Ca/O co-substituted wurtzite Al$_{0.75}$Sc$_{0.25}$N (4.17% of cation sites Ca, 4.17% of anion sites O) (stress-free, one Al$_{34}$Sc$_{12}$Ca$_{2}$N$_{46}$O$_{2}$ SQS, homogeneous ferroelectric reversal along the path through the layered-hexagonal nonpolar reference) was studied in r2SCAN+rVV10, where its saddle-point volume per cation site equals 21.77 Å3, its axial ratio c/a of the saddle-point configuration equals 1.277 and its theoretical E$_{gap}$ (at the transition state) equals 2.3 eV.

antipolar orthorhombic (Pbca) Hf0.5Zr0.5O2 with Y on 6.25% of the cation sites and Ta on 6.25% of the cation sites (clamped to the polar phase's (001) plane at -2% biaxial strain, in its own lowest orientation, one quasi-random Hf14Zr14Y2Ta2O64 cell) was studied in r2SCAN+rVV10, where its volume/cation equals 33.45 Å3 and its σ$_{in}$-plane, mean (+ tensile, − compressive) equals 0.3 GPa.